Simulation summary

Q: What does r2SCAN give for an H atom (neighbours Zn at 1.66 Å (which has 4 O), Zn at 1.91 Å (4 O), In at 2.35 Å (4 O); nearest O at 2.60 and 2.82 Å) at an O vacancy holding one H (charge 0; as H on metal; the missing O was bonded to 2 In and 1 Zn; nearest metals In at 2.1 Å, In at 2.2 Å, Zn at 2.8 Å, In at 3.5 Å and Zn at 3.7 Å) in amorphous indium-zinc oxide (2:1 In:Zn) (remark: a learned potential made the glass; it may ionize in a larger cell; this form is never the stable one in HSE06)?
A: The s-like net spin within the atom's PAW radius is 0.009 electrons.

Task: estimate the RPBE//r2SCAN+rVV10 result for the etch reaction CoCl2(s) + N2H4(g) → CoCl2(N2H4)(g) of bulk CoCl2 crystal (R-3m) (remark: only r2SCAN+rVV10 has a lab check's verdict).
Answer: overall ΔE per removed atom -0.14 eV

Task: estimate the r2SCAN result for wurtzite GaN alloyed with Be and Sn at 12.5% and 12.5% of the cation sites, respectively (stress-free, one quasi-random Ga36Be6Sn6N48 cell, uniform polarization reversal through the layered hexagonal structure) (remark: not checked against measurements).
Answer: polarisation switching barrier 413.1 meV per formula unit, end-point energy difference of the switching path (final minus initial) at fixed dopant arrangement 0.1 meV per formula unit and c-axis spontaneous polarization, half the polarization change on switching 132.7 μC/cm2

Q: What does PBEsol give for wurtzite AlN alloyed with Ca and Ge at 25% and 25% of the cation sites, respectively (stress-free, one quasi-random Al24Ca12Ge12N48 cell, uniform polarization reversal through the layered hexagonal structure) (remark: not checked against measurements)?
A: The polarisation switching barrier is 249.3 meV per formula unit, the end-point energy difference of the switching path (final minus initial) at fixed dopant arrangement is 7.7 meV per formula unit and the c-axis spontaneous polarization, half the polarization change on switching is 118.3 μC/cm2.

Task: estimate the rev-vdW-DF2 result for the band of the Al-N stretch of NH2 bonded to Al (the higher in wavenumber of 2 such; one mode per cell) at the reacting site before the step N-H* + MoO2Cl2 → N-MoO2Cl* + HCl on AlN(10-10) surface with each top-layer Al capped by one NH2 and each top-layer N by one H (0.9 nm² cell).
Answer: avg. bond length (stretching bonds) 1.844 Å

Task: estimate the result of a mean-field microkinetic model on optB88-vdW//rev-vdW-DF2 (worse than guessing on published processes) for W growth on W(110) by thermal ALD, half-cycle A: W(C6H6)2, half-cycle B: O2 (doses: 10 Pa for 2 s then 100 Pa for 10 s, with 5 s purges) (remark: this model missed its lab check; the growth of metal is probably false, as such processes give oxides; the model has no sink for the precursor's carbon, so any that stays limits growth; saturation is unsure, as dense layers rebuild the surface).
Answer: T_low of the atomic layer deposition window, scanned from 50 to 400 °C 375 °C

Task: estimate the B2GP-PLYP-D3(BJ)//ωB97X-D3(BJ) result for the gas-phase dissociative ionization e⁻ + NbF5(SMe2) → NbF4(SMe2)⁺ + F + 2 e⁻ (remark: not checked against measurements).
Answer: 0 K thermochemical limit for the reaction 12.40 eV

Q: What does r2SCAN give for GaP (F-43m) with Mg on 3.12% of the Ga sites (7.7×10²⁰ cm⁻³) (periodic array of neutral dopants, at the undoped r2SCAN lattice) (remark: not checked against measurements)?
A: The Δ(E_VBM − EF) on switching on spin-orbit coupling for the pristine host in the rigid-band approximation (RBA) at the same p-type carrier density is 0.026 eV.

Q: What does DD-PBE0 on HSE06 geometries give for N on O's site next to interstitial Li in monoclinic HfO2 (P21/c) (charge -1, spin 1/2, on the O site with 4 Hf at a mean 2.20 Å, about C1 symmetry, nucleus: Hf with 6 O at 2.07 to 2.30 Å, 1 N at 2.16 Å and 1 Li at 2.68 Å, 3.34 Å from the atom with the most spin) (remark: this charge is never the stable one)?
A: The Voronoi atomic spin population ρ is 0.115 electrons.

Task: estimate the r2SCAN result for BP (F-43m) with Si on 1.56% of the P sites (6.7×10²⁰ cm⁻³) (periodic array of neutral dopants, at the undoped r2SCAN lattice) (remark: the same calculation in HSE06 missed its lab check).
Answer: relative spin-orbit correction to the hole conductivity mass (host bands held rigid, equal hole density) 2 %

Task: estimate the LAK on r2SCAN geometries result for an O atom (bonded to 3 In and 1 Zn; to 2 In and 1 Zn without the defect; 2.93 Å from the defect) at interstitial H (charge -1; as a hydroxyl; nearest metals Zn at 2.4 Å, In at 2.6 Å, In at 2.9 Å, In at 3.0 Å and In at 3.0 Å) in amorphous indium-zinc oxide (5:1 In:Zn) (remark: such values missed their lab check; a learned potential made the glass; the structure isn't a minimum in HSE06; it may ionize in a larger cell; metals trap two of the electrons, and in HSE06 such forms are almost never as stable as charge +1; includes a lasting rearrangement of the glass).
Answer: ¹⁷O C_Q 1.72 MHz

Task: estimate the binary-encounter-Bethe (BEB) theory on G0W0 levels//ωB97X-D3(BJ) result for gaseous S2F2 (name: disulfur difluoride) (remark: not checked against measurements).
Answer: electron-impact total ionization cross section (TICS) at 100 eV 8.53 Å², electron-impact total ionization cross section (TICS) at 200 eV 7.18 Å², electron-impact total ionization cross section (TICS) at 500 eV 4.43 Å² and electron-impact total ionization cross section (TICS) at 1000 eV 2.74 Å²

Q: What does r2SCAN+rVV10//rev-vdW-DF2 give for CH3NHCH2CH2N(CH3)CH3/NiAl(100) (Al-terminated) (remark: the same calculation in rev-vdW-DF2 missed its lab check)?
A: The binding energy to the surface (negative if bound) is -2.22 eV and the formation energy E_f with respect to gaseous CH4, NH3 and H2 is 3.39 eV.

Task: estimate the TASK on r2SCAN geometries result for ZnO (P63mc) with Ta on 1.39% of the Zn sites (5.9×10²⁰ cm⁻³) (periodic array of neutral dopants, at the undoped r2SCAN lattice, site symmetry 3m, no spin-orbit coupling) (remark: the same calculation in HSE06 missed its lab check; another form is close in energy, and other methods may prefer it).
Answer: εF − εv 2.977 eV, optical band gap widening 1.004 eV, m*_opt (electrons) 0.443 m₀ and ωp (unscreened) 1.35 eV

Q: What does PBE0-D3(BJ)//ωB97X-D3(BJ) give for the gas-phase reaction Hf(CH3O)(MeCp)2(CH3) + cyclo[OSiH2OSiH2] → Hf(OSiH2OSiH2(cyclo[C(CH3)CHCHCHCH]))(CH3O)(MeCp)(CH3) (second reactant: a molecular model of a siloxane ring of two Si; surface modeled: silica) (remark: not checked against measurements)?
A: The activation enthalpy at 298 K relative to the separated reactants on the singlet surface is 57.9 kJ/mol.

Q: What does r2SCAN give for P bound to the Ta vacancy in tantalum nitride (TaN) (P-6m2) (P next to 2 N, including the vacancy's formation, P taken from PH3 with release of H2, removed Ta referred to the pure element) (remark: not checked against measurements)?
A: The energy of solution ΔE_sol (ZPE not included) is 5.36 eV and the dissolution energy including zero-point vibrational energy is 5.16 eV.

Task: estimate the ωB97M(2) with measured sublimation enthalpies and rev-vdW-DF2's formation energy of the solid result for the reaction 1/2 [Cu(Me-amd)]2(g) + 7/6 [AlCl3]2(g) + 7/2 H2(g) → CuAl2(s) + 1/3 AlH2(Me-amd)(g) + 2/3 CH3CHNCH3(g) + 2/3 HCN(g) + 7 HCl(g) (Me-amd: N,N'-dimethylacetamidinate) (remark: the same calculation in ωB97M-V missed its lab check).
Answer: ΔH_rxn(298 K) 8.90 eV

Q: What does r2SCAN+rVV10//rev-vdW-DF2 give for adsorbed Hf(CH2)(CH3) on the silicon-terminated (210) surface of HfSi (indexed with b < c < a) (remark: the same calculation in rev-vdW-DF2 missed its lab check)?
A: The formation energy referenced to solid Hf and gas-phase CH4 and H2 is 1.08 eV.

Q: What does PBEsol give for bulk diffusion of Pb in fcc Rh (remark: the same calculation in r2SCAN missed its lab check)?
A: The migration barrier of the Pb_Rh–V_Rh complex is 2.08 eV.

Q: What does PBEsol give for a coherent, periodic (111) multilayer of perovskite-phase CaTiO3 and CaZrO3 (1 and 1 cation planes in turn, stress-free, space group P21/c) (remark: not checked against measurements)?
A: The softest optical mode frequency at Γ (40 atoms per cell, LO-TO splitting not included) is 87 1/cm and the Gamma-point frequency of the top optical branch (40-atom cell, nonanalytic term omitted) is 777 1/cm.

Q: What does optB88-vdW//rev-vdW-DF2 give for the reaction Si2H6* → 2 SiH3* on Si-terminated tetragonal WSi2(112) precovered with 4.8 CH3 per nm² (1.24 nm² cell) (remark: the same calculation in rev-vdW-DF2 missed its lab check on clean surfaces' barriers; the barrier may be too high, as the path starts above the reactants' lowest state; the layer rearranges into a higher form than its reference, and a lower one may exist)?
A: The activation barrier relative to the adsorbed reactant is 1.78 eV, the reverse reaction barrier with respect to separately adsorbed products is 1.68 eV, the apparent activation barrier, referenced to the gas-phase reactant is 1.44 eV and the TS energy shift, covered minus clean surface, gas-referenced is 1.25 eV.

Task: estimate the r2SCAN result for a Ga monovacancy next to a Cd dopant on a Ga site (V(Ga)–Cd(Ga)) in wurtzite gallium nitride (net spin 2 μB at charge 0 and 3 μB at charge -1, in a metastable form at charge 0) (remark: the same atoms are lower as another defect; may be a broken-symmetry spin state; the spin is unsure; such values missed their lab check).
Answer: E_rel (q = 0, from the q = -1 geometry) 0.31 eV, HR factor, q = 0, starting at the q = -1 geometry 7.0, effective vibrational energy ħΩ of the charge 0 state along the 0/-1 configuration coordinate 30 meV, E_rel (q = -1, from the q = 0 geometry) 0.30 eV, HR factor, q = -1, starting at the q = 0 geometry 7.1 and effective vibrational energy ħΩ of the charge -1 state along the 0/-1 configuration coordinate 29 meV

Task: estimate the HISS result for a Cu dopant on an In site (Cu(In)) in zinc-blende indium phosphide (net spin 1 μB at charge -1 and 0 μB at charge -2) (remark: this method missed its lab check).
Answer: (-/2-) CTL above the VBM 0.78 eV and (-/2-) CTL below the CBM 0.95 eV

Q: What does r2SCAN+rVV10 on rescaled rev-vdW-DF2 geometries give for a layer of atomic O on the Si-terminated hexagonal MoSi2(10-11) surface (9.8 O atoms/nm²) (remark: the same calculation in rev-vdW-DF2 missed its lab check on pure metals; the layer reconstructs the surface, and other reconstructions may be lower)?
A: The mean adsorption energy per O atom, O taken from gaseous H2O minus H2, negative if exothermic is -1.46 eV.

Task: estimate the r2SCAN+rVV10 result for initially bare tetragonal SrTiO3(001), SrO-ended, after adsorbing 7.4 HCl per nm² (1.21 nm² cell) (remark: a rebuilt layer, which a real surface needn't reach).
Answer: average Bader charge of added Cl bonded to 2 Sr, at least one of which lies more than 0.6 Å above it -0.81 e and average Cl-Sr bond length for added Cl bonded to 2 Sr (at least one of them more than 0.6 Å above the Cl) 2.873 Å

Task: estimate the HSE06 on r2SCAN geometries result for an O atom (bonded to 1 In, 1 Ga and 2 Zn; 3.14 Å from the defect) at an O vacancy holding one H (charge -1; as H on metal; the missing O was bonded to 1 In and 2 Zn; nearest metals Zn at 1.8 Å, Zn at 2.0 Å, In at 2.1 Å, In at 3.3 Å and Ga at 3.4 Å) in amorphous 3:1:2 indium-gallium-zinc oxide (remark: such values missed their lab check; a learned potential made the glass; it may ionize in a larger cell; metals trap two of the electrons, and in HSE06 such forms are almost never as stable as charge +1).
Answer: ¹⁷O C_Q 2.01 MHz

Task: estimate the r2SCAN result for Be_B-doped cubic BN (F-43m) at 1.56% B-site occupancy (1.3×10^21 cm^-3) (periodic array of neutral dopants, at the undoped r2SCAN lattice, no spin-orbit coupling) (remark: not checked against measurements).
Answer: EV − EF (undoped host with the same number of holes in jellium) 0.202 eV

Task: estimate the r2SCAN+rVV10 result for adsorbed CH4 on fluorinated bixbyite-phase Y2O3(111) with an F density of 9.3 nm⁻² (coverage 0.52 per nm², intact) (remark: not checked against measurements; one of several forms of this termination).
Answer: ΔE_ads (negative means binding) -0.21 eV

Task: estimate the r2SCAN+rVV10//rev-vdW-DF2 result for H transfer from adsorbed NH3 to the Si/Ti-terminated C54-TiSi2(131) surface (unit cell with a < b < c) to give NH2* and H* (remark: not checked against measurements).
Answer: reaction energy relative to isolated adsorbed species, without coadsorbate interactions 0.15 eV

Task: estimate the transition-state theory on r2SCAN+rVV10 result for the reaction O-H* + ZnMe2 → O-ZnMe* + CH4 (first ligand exchange) on (101) surface of α-cristobalite SiO2 with 4.9 Q³ silanols per nm² (1.63 nm² cell) (remark: this method missed its lab check on barriers).
Answer: log10 of the pseudo-first-order rate constant (s⁻¹) for reaction of a free site with the gas at 1 Torr and 100 °C 1.7, log10 of the pseudo-first-order rate constant (s⁻¹) for reaction of a free site with the gas at 1 Torr and 200 °C 1.6, log10 of the pseudo-first-order rate constant (s⁻¹) for reaction of a free site with the gas at 1 Torr and 300 °C 1.5, log10 of the pseudo-first-order rate constant (s⁻¹) for reaction of a free site with the gas at 1 Torr and 400 °C 1.5, lg(k/s⁻¹) for passage over the barrier from the adsorbed state at 100 °C 6.0 and lg(k/s⁻¹) for passage over the barrier from the adsorbed state at 200 °C 7.3

Task: estimate the HSE06 on r2SCAN geometries result for InAlP2:Sn (P-4m2, 12.5% of In sites, [Sn] = 1.4×10²¹ cm⁻³) (ordered alloy, periodic array of neutral dopants, at the undoped r2SCAN lattice, no spin-orbit coupling) (remark: not checked against measurements; one dopant per cell can't show mixed charge states).
Answer: number of conduction-band electrons per donor 1

Q: What does transition-state theory on r2SCAN+rVV10 with PBEsol's prefactor give for a single Rh adatom at a close-packed step of V(110) (remark: this method missed its lab check on barriers; the adatom is metastable, as it's lower once it enters or rearranges the surface)?
A: The hopping rate per path along the step edge, at its foot, at 25 °C is 11000 s⁻¹, the hopping rate per path along the step edge, at its foot, at 100 °C is 500000 s⁻¹, the hopping rate per path along the step edge, at its foot, at 250 °C is 4e+07 s⁻¹ and the hopping rate per path along the step edge, at its foot, at 400 °C is 4.5e+08 s⁻¹.